Simulation summary

When GaSbO4 (space group Cmmm) is calculated with HSE, the calculated min. direct gap is 2.99 eV and the calculated energy gap including spin-orbit interaction is 3.00 eV.